With DFT-r2SCAN, we obtain for an O atom (bonded to 2 In and 2 Zn at 1.92 to 2.43 Å) in amorphous In-Zn oxide (In:Zn = 1:3) (defect-free, quenched sample 3) (remark: such values missed their lab check; a learned potential made the glass) a quadrupole coupling C_Q of ¹⁷O of -2.46 MHz and a field-gradient asymmetry η of 0.42.